{"formula": "Ca4Zn3CdSi4", "sg": "Imm2", "xc": "DFT-PBEsol", "remark": "doubtful: the cell and its end members may not have kept one structure", "ΔH_mix relative to CaZnSi (P63/mmc) and CaCdSi (P63/mmc) [meV per atom]": 9.548}
{"formula": "Ca4ZnCd3Si4", "sg": "Imm2", "xc": "DFT-r2SCAN", "remark": "doubtful: the cell and its end members may not have kept one structure", "ΔH_mix relative to CaZnSi (P63/mmc) and CaCdSi (P63/mmc) [meV per atom]": 10.09}
{"formula": "Ca2ZnCdSi2", "sg": "C2/m", "xc": "DFT-PBEsol", "remark": "doubtful: the cell and its end members may not have kept one structure", "ΔH_mix relative to CaZnSi (P63/mmc) and CaCdSi (P63/mmc) [meV per atom]": 7.155}